Calculated properties

At the harmonic transition-state theory on rev-vdW-DF2 level, the reaction MoCp(CO)2(NO)* → Mo(cyclo[CCHCHCHCH])(CO)2(NO)* + H* on Mo(110) precovered with 11.4 O per nm² (1.75 nm² cell) (remark: this method missed its lab check on clean surfaces' barriers; the layer has a lower arrangement that the search missed; the layer rearranges into a higher form than its reference, and a lower one may exist; may be too fast, as any rise to the separated fragments isn't counted) shows a log10 of the unblocked reaction probability per gas-surface encounter at 300 °C (no blocking by the layer) of 0.0.
At the r2SCAN+rVV10 level, the band of the umbrella of CH3 bonded to In (2 modes per cell) at the reacting site after the step Hf-O-H* + InMe3 → Hf-O-InMe2* + CH4 (earlier: HfCl4 binds at O-H and loses Cl as HCl, then H2O replaces the grafted group's Cl with OH, releasing HCl (three times)) on α-cristobalite SiO2(101) with 4.9 single silanols per nm² (1.6 nm² cell) (remark: such values missed their lab check in r2SCAN+rVV10; the product may have lower forms) shows a mean harmonic wavenumber weighted by IR intensity of 1184 cm⁻¹ and a harmonic wavenumber after deuteration (H → D) of 914 cm⁻¹.
At the DFT-PBEsol level, a 4-atom Zn nanocluster on W(110) with O occupying threefold hollows in a (2×1) superstructure at 50% of a monolayer (unreacted with the surface) (remark: the same calculation in r2SCAN+rVV10 missed its lab check; a larger cell may hold a lower, longer shape; the flat form isn't level) shows a heaped or upright form energy, taken relative to the flat-lying form of 0.34 eV.
At the DFT (r2SCAN) level, P21/c ZrO₂ with 6.25% of the cations replaced by Ge and 6.25% by Ti (stress-free, one quasi-random Zr28Ge2Ti2O64 cell) shows a direction-averaged clamped-strain static permittivity of 22.2, a lowest eigenvalue of the clamped static dielectric tensor of 17.9, an intermediate principal low-frequency dielectric constant at constant strain, ionic plus electronic of 23.3 and a maximum principal value of the clamped static dielectric tensor (constant strain) of 25.3.
At the RPBE//rev-vdW-DF2 level, HBr adsorbed on the silicon-terminated (112) face of tetragonal MoSi₂ already covered with 6.5 bromine atoms per square nanometer (1.24 nm² cell) (remark: the same calculation in rev-vdW-DF2 missed its lab check on clean surfaces; the surface itself rearranges; the layer has a lower arrangement that the search missed) shows a chemisorption or physisorption energy (negative if bound) of 0.05 eV and a change in adsorption energy relative to the clean surface (positive = weaker binding) of 0.03 eV.
According to DFT (r2SCAN), strontium fluoride (SrF₂) (Fm-3m, No. 225) (fluorite-type structure, in tension along [111], other stresses relaxed) has a Sr-F bond length (most elongated bond of this type) under a tensile strain of 12.5% of 2.797 Å, a Sr-F bond length (most elongated bond of this type) under a tensile strain of 15% of 2.872 Å, a Sr-F bond length (most elongated bond of this type) under a tensile strain of 17.5% of 2.950 Å and a Sr-F bond length (most elongated bond of this type) under a tensile strain of 20% of 3.030 Å.
According to spin-polarized r2SCAN+rVV10 on geometries relaxed without spin, the short-circuited TiN(111)/Pca2_1-ZrO₂(001)/TiN(111) heterostructure with each electrode terminated by its Ti plane (8 cation planes thick, rock-salt TiN strained to fit the film, abrupt single-domain model, polarization counted from cubic fluorite, with 1/2 H added for each outermost cation at its top interface, at the bottom electrode) (remark: the same calculation in r2SCAN+rVV10 missed its lab check; a band edge is near the Fermi level in r2SCAN+rVV10, so carriers may spill into the film; electrons in the film probably pin an interface's barrier; includes any change in the interface's bonding) has a change in electron Schottky barrier height on polarization reversal (P away from minus toward the electrode) of 0.61 eV.
At the r2SCAN+rVV10 on r2SCAN geometries level, an extra Ag atom in amorphous Si4O5N2 (charge 0, mean over cells' lowest sites) (remark: not checked against measurements; a learned potential made the glass; charge or spin leaves the guest in some cells) shows a solution energy referenced to bulk Ag of 1.62 eV and a solution energy with a gas-phase Ag atom as reference of -1.55 eV.